intermetallic Sc2RuZn4 (P4/nmm), Zr on the Sc site (10-fold site), site fraction 1/8 | r2SCAN+SOC | density of states N(E) averaged over approximately EF ± 0.4 eV: 0.289 states/eV per atom
L21 Pd2SnTi, Pt on the Pd site, site fraction 1/16 | r2SCAN+rVV10 | density of states N(E) averaged over approximately EF ± 0.4 eV: 0.581 states/eV per atom